Computed values

Hf_Ti in InTi2N MAX phase (substitution level 1/16) was studied in r2SCAN+SOC, where its density of states within about 0.4 eV of the Fermi level equals 0.502 states/eV per atom.